Computed values

## Pd3Ni3Ge2Si in P31m, No. 157, neutral interstitial N (N_i), 27-atom simulation cell, with respect to the elemental phases
optPBE-vdW results
remark: doubtful: it includes the strain energy of another functional's geometry
E_form: 3.52 eV

## CoPt8 in I4/mmm, (100) surface, 16.5 Å film
GGA-PBEsol results
work function Φ: 5.30 eV

## WSTe, As substituting for S in a sheet, 1 in 12
r²SCAN results
unit-cell edge length a: 3.373 Å
lattice parameter b: 5.815 Å
separation of the outermost nuclei along the surface normal: 3.663 Å
average nearest-neighbor distance at the 3-coordinate dopant site: 2.570 Å
per-atom area change ΔA/A0: 0.427 %

## ScInN2 in P3m1, No. 156
MS2 results
mean atomic volume: 15.0 A^3/atom